Calculated properties

According to r²SCAN + SOC, valence-band holes in MgZn₃F₈ (Cm) has a highest power factor over relaxation time (300 K) of 9.7 ×10¹⁰ W/(m K² s), a highest power factor over relaxation time (600 K) of 16 ×10¹⁰ W/(m K² s) and a highest power factor over relaxation time (900 K) of 20 ×10¹⁰ W/(m K² s). According to r²SCAN + SOC, valence-band holes in LaYO₂Se (P2₁/m) has a highest power factor over relaxation time (300 K) of 8.1 ×10¹⁰ W/(m K² s), a highest power factor over relaxation time (600 K) of 20 ×10¹⁰ W/(m K² s) and a highest power factor over relaxation time (900 K) of 31 ×10¹⁰ W/(m K² s). According to r²SCAN + SOC, valence-band holes in In₃AlP₄ (P4̄3m) has a highest power factor over relaxation time (300 K) of 18 ×10¹⁰ W/(m K² s), a highest power factor over relaxation time (600 K) of 51 ×10¹⁰ W/(m K² s) and a highest power factor over relaxation time (900 K) of 89 ×10¹⁰ W/(m K² s). According to r²SCAN + SOC, free carriers (electrons) in MgHgSe₂ (R3m) (remark: The undoped crystal's own electrons and holes change the coefficient by 10 μV/K or more up to 10¹⁸ per cm³ at 900 K, and the second set's often at heavier doping and lower temperature too. Those values hang on the gap, and on giving electrons and holes the same relaxation time. r2SCAN usually makes a gap too narrow. HSE06 gives these bands a gap of 1.00 eV) has a highest power factor over relaxation time (300 K) of 1.1 ×10¹⁰ W/(m K² s), a highest power factor over relaxation time (600 K) of 3.1 ×10¹⁰ W/(m K² s) and a highest power factor over relaxation time (900 K) of 5.7 ×10¹⁰ W/(m K² s). At the r²SCAN + SOC level, free carriers (electrons) in LiSrSb (Pnma) (remark: The undoped crystal's own electrons and holes change the coefficient by 10 μV/K or more up to 10¹⁸ per cm³ at 900 K, and the second set's often at heavier doping and lower temperature too. Those values hang on the gap, and on giving electrons and holes the same relaxation time. r2SCAN usually makes a gap too narrow. HSE06 gives these bands a gap of 1.01 eV) shows a highest power factor over relaxation time (300 K) of 10 ×10¹⁰ W/(m K² s), a highest power factor over relaxation time (600 K) of 30 ×10¹⁰ W/(m K² s) and a highest power factor over relaxation time (900 K) of 51 ×10¹⁰ W/(m K² s). According to r²SCAN + SOC, free carriers (electrons) in AgRhS₂ (P2₁/m) (remark: The undoped crystal's own electrons and holes change the coefficient by 10 μV/K or more up to 10¹⁸ per cm³ at 900 K, and the second set's often at heavier doping and lower temperature too. Those values hang on the gap, and on giving electrons and holes the same relaxation time. r2SCAN usually makes a gap too narrow. HSE06 gives these bands a gap of 1.62 eV) has a highest power factor over relaxation time (300 K) of 15 ×10¹⁰ W/(m K² s), a highest power factor over relaxation time (600 K) of 38 ×10¹⁰ W/(m K² s) and a highest power factor over relaxation time (900 K) of 67 ×10¹⁰ W/(m K² s). According to HSE06 + SOC, electrons in Ca2MgAs2 (Cmc21) has a highest power factor over relaxation time (300 K) of 4.5 ×10¹⁰ W/(m K² s), a highest power factor over relaxation time (600 K) of 14 ×10¹⁰ W/(m K² s) and a highest power factor over relaxation time (900 K) of 26 ×10¹⁰ W/(m K² s). According to HSE06 + SOC, valence-band holes in YSbF₈ (P2₁/m) (remark: The holes are so heavy that they may hop rather than move in bands, which the calculation assumes) has a highest power factor over relaxation time (300 K) of 5.8 ×10¹⁰ W/(m K² s), a highest power factor over relaxation time (600 K) of 4.5 ×10¹⁰ W/(m K² s) and a highest power factor over relaxation time (900 K) of 3.6 ×10¹⁰ W/(m K² s). According to HSE06 + SOC, holes in Ga4GeSb2Te (I-42m) has a highest power factor over relaxation time (300 K) of 4.7 ×10¹⁰ W/(m K² s), a highest power factor over relaxation time (600 K) of 17 ×10¹⁰ W/(m K² s) and a highest power factor over relaxation time (900 K) of 36 ×10¹⁰ W/(m K² s). At the HSE06 + SOC level, valence-band holes in cesium uranate (Cs₂UO₄) (I4/mmm) shows a highest power factor over relaxation time (with a coefficient of at least 100 microvolt per K, 300 K) of 7.9 ×10¹⁰ W/(m K² s). At the r²SCAN + SOC level, valence-band holes in Pb₃SnTe₄ (P4/mmm) (remark: The undoped crystal's own electrons and holes change the coefficient by 10 μV/K or more up to 10¹⁹ per cm³ at 300 K, up to 10¹⁹ at 600 K and up to 10²⁰ at 900 K, and the second set's often at heavier doping and lower temperature too. Those values, of which some even have their sign reversed, hang on the gap, and on giving electrons and holes the same relaxation time. r2SCAN usually makes a gap too narrow. HSE06 gives these bands a gap of 0.06 eV) shows a highest power factor over relaxation time (with a coefficient of at least 100 microvolt per K, 300 K) of 5.2 ×10¹⁰ W/(m K² s). According to r²SCAN + SOC, holes in SnBS3 (P21/c) has a highest power factor over relaxation time (300 K) of 17 ×10¹⁰ W/(m K² s), a highest power factor over relaxation time (600 K) of 24 ×10¹⁰ W/(m K² s) and a highest power factor over relaxation time (900 K) of 29 ×10¹⁰ W/(m K² s). According to r²SCAN + SOC, free carriers (electrons) in Mg₂Sn₂As₃P (C2) has a highest power factor over relaxation time (with a coefficient of at least 100 microvolt per K, 300 K) of 1.3 ×10¹⁰ W/(m K² s). At the HSE06 + SOC level, free carriers (electrons) in BaBi₂F₈ (C2/m) shows a highest power factor over relaxation time (300 K) of 12 ×10¹⁰ W/(m K² s), a highest power factor over relaxation time (600 K) of 19 ×10¹⁰ W/(m K² s) and a highest power factor over relaxation time (900 K) of 23 ×10¹⁰ W/(m K² s). According to HSE06 + SOC, free carriers (electrons) in ytterbium(II) iodide (YbI₂) (P3̄m1) has a highest power factor over relaxation time (300 K) of 16 ×10¹⁰ W/(m K² s), a highest power factor over relaxation time (600 K) of 47 ×10¹⁰ W/(m K² s) and a highest power factor over relaxation time (900 K) of 78 ×10¹⁰ W/(m K² s). According to HSE06 + SOC, free carriers (electrons) in Ba₂Pb (Pnma) has a highest power factor over relaxation time (300 K) of 5.1 ×10¹⁰ W/(m K² s), a highest power factor over relaxation time (600 K) of 14 ×10¹⁰ W/(m K² s) and a highest power factor over relaxation time (900 K) of 24 ×10¹⁰ W/(m K² s).